Cd3HgS2Se2 in R3m, +3% biaxial strain in the (10-10) plane, other dimensions held by r2SCAN (remark: without LO-TO splitting) → top zone-centre optical mode 261 cm-1
Ga3 In1 P2 Sb2 in Pm, No. 6 by SevenNet-l3i5 (machine-learned potential) → lowest zone-center optical phonon frequency (negative if imaginary) 39.55 cm-1
Ba2 Pd2 Se1 Te1 in C2/m, No. 12 by r2SCAN → formation energy per atom -1.39 eV/atom
C54 RuAl<sub>2</sub>, at 2 GPa by LDA (remark: doubtful: the gap is so narrow that the bands may be crossed or inverted) → theoretical lowest direct band-gap energy E<sub>dir</sub> 1.230 eV
C1 Mo2 Sn1 in P-6m2, No. 187 by PBEsol+DMFT → long-time d-shell moment in the paramagnet (maximum over sites) 0.154 μB, largest instantaneous d-shell moment m<sub>inst</sub> 1.768 μB, mass enhancement factor 1.130
Hf1 In1 Nb1 Zn1 in P4mm, No. 99 by HSE03 → K<sub>0</sub> 123 GPa
Zn2Sn3O8 in C2/m by PBEsol → ε(0) 12.5
Ca2 P1 Rh3 in R-3m, No. 166 by r2SCAN+D3(BJ) → V/N 16.4 Å3/atom
In2 N1 Ni6 in Fm-3m, No. 225 by HSE06 → K<sub>0</sub> 163 GPa
Bi2 O2 Se1 in I4/mmm, No. 139, +1% uniaxial strain along [001] by HSE06 → theoretical lowest direct band-gap energy E<sub>dir</sub> 2.271 eV
Bi3 Ga3 In1 P1 in Pmm2, No. 25 by PBEsol → V/N 29.9 Å3/atom
Cs1 H2 I1 S1 in Pmma, No. 51 by mBEEF → V/N 37.9 Å3/atom
K2 Pt3 Se4 in Fmmm, No. 69 by PBEsol → formation energy per atom -0.63 eV/atom
Cu2 Ge1 Hg1 Se2 Te2 in Fmm2, No. 42, -1.6% biaxial strain in the (010) plane by r2SCAN → theoretical band-gap energy 0.00 eV
P1 Pd2 Si1 Sr1 in I4mm, No. 107 by LDA → formation energy per atom -0.90 eV/atom
Ti2Ge in I4/mmm by r2SCAN → DOS within ~0.2 eV of E<sub>F</sub> 0.602 states/eV per atom, average electron speed at the Fermi level 2.336 10⁵ m/s, polarization-averaged intraband plasma energy 2.528 eV, in-plane Drude plasma frequency 2.161 eV, c-axis Drude plasma frequency 3.137 eV, direction-averaged ρλ 23.57 10⁻¹⁶ Ω m²
Al1 O4 V1 in F-43m, No. 216 by LDA → Poisson's ratio (Voigt–Reuss–Hill average) 0.406, longitudinal sound velocity v<sub>l</sub> (polycrystalline) 8.238 km s⁻¹, transverse sound velocity v<sub>t</sub> of the polycrystalline aggregate 3.283 km s⁻¹, Debye temperature from elastic constants 402.2 K
Mg1 Pb2 S5 Sn2 in R3m, No. 160 by r2SCAN (remark: without LO-TO splitting) → top zone-centre optical mode 281 cm-1
ordered Zr<sub>1.5</sub>Ti<sub>1.5</sub>Te<sub>2</sub> in Amm2, No. 38 by r2SCAN+D3(BJ)-ATM → theoretical band-gap energy 0.00 eV
Cd3 Hg1 S2 Te2 in R3m, No. 160 by PBEsol → G<sub>VRH</sub> 14.70 GPa, VRH-averaged elastic modulus E 40.05 GPa, elastic modulus C<sub>11</sub> 71.86 GPa, elastic modulus C<sub>12</sub> 37.45 GPa, elastic modulus C<sub>13</sub> 34.19 GPa, elastic modulus C<sub>33</sub> 79.42 GPa
Au1 Pd1 Ti2 in Fm-3m, No. 225 by TM → V/N 16.2 Å3/atom
Pb6 S1 Se5 in C2/m, No. 12 by r2SCAN → V/N 29.0 Å3/atom
ordered Cs<sub>0.2</sub>K<sub>0.8</sub>Cl in Immm, No. 71 by PBEsol → G<sub>VRH</sub> 8.87 GPa, VRH-averaged elastic modulus E 22.70 GPa, Poisson's ratio (Voigt–Reuss–Hill average) 0.279, longitudinal sound velocity v<sub>l</sub> (polycrystalline) 3.498 km s⁻¹, transverse sound velocity v<sub>t</sub> of the polycrystalline aggregate 1.936 km s⁻¹
VSi5C6 in P3m1 by r2SCAN → mass per unit volume 3.453 g/cm^3, average nearest-neighbor distance 1.890 Å, lattice parameter along the a axis 3.085 Å, c-axis lattice parameter 15.37 Å, average distance from the V site to its 4 nearest neighbors 1.963 Å
F2 O6 P2 Te1 in P-3, No. 147, -1% biaxial strain in the (0001) plane by HSE06+D3 → lattice parameter along the a axis 5.161 Å, c-axis lattice parameter 6.888 Å, mass per unit volume 3.381 g/cm^3, average nearest-neighbor distance 1.574 Å, minimum distance from Te to its nearest neighbors 2.135 Å, distance from Te to its farthest first-shell neighbor 2.135 Å
MnRuP4 in P2/m by PBEsol → lowest zone-center optical phonon frequency (negative if imaginary) 172.9 cm-1
B2 La1 Ru1 Zn1 in I-4m2, No. 119 by PBEsol → K<sub>0</sub> 123 GPa
perovskite KZnF<sub>3</sub> in Pm-3m, No. 221, +1.5% biaxial strain in the (001) plane by DD-RSH-CAM → theoretical lowest direct band-gap energy E<sub>dir</sub> 11.80 eV
Hf2 S1 Sb1 in R3m, No. 160 by MACE-MPA-0 (machine-learned potential) (remark: without LO-TO splitting) → top zone-centre optical mode 282 cm-1
Cs1 Cu1 Se1 in Cmcm, No. 63 by r2SCAN+D4 → theoretical band-gap energy 1.79 eV
TiZrSnSe6 in R3 by r2SCAN+rVV10 → mass per unit volume 5.405 g/cm^3, average nearest-neighbor distance 2.607 Å, lattice parameter along the a axis 6.477 Å, c-axis lattice parameter 18.56 Å, average distance from the Ti site to its 6 nearest neighbors 2.580 Å
Po1 Se2 in C2/m, No. 12 by HLE17 → theoretical lowest direct band-gap energy E<sub>dir</sub> 0.911 eV